formula, symmetry, method, calculated E_g^dir − E_g (DD-RSH-CAM) [eV]
Ag2In2Te3S, C2, DD-RSH-CAM with spin-orbit coupling, 0.00
cubic SrF2, Fm-3m, DD-RSH-CAM with spin-orbit coupling, 0.03
GeSeS, P-1, DD-RSH-CAM with spin-orbit coupling, 0.35
K2HfGeO5, Cmcm, DD-RSH-CAM with spin-orbit coupling, 0.11